| Crystal | Space group | Functional | Remark | Formation energy [eV per atom] |
|---|---|---|---|---|
| Cs3Ag2Cl5 | P4/mmm | r2SCAN+D4 | doubtful: it includes the strain energy of another functional's geometry | -1.4 |
| Hf2TaNiSi4 | Pm | GGA-PBE | - | -0.5 |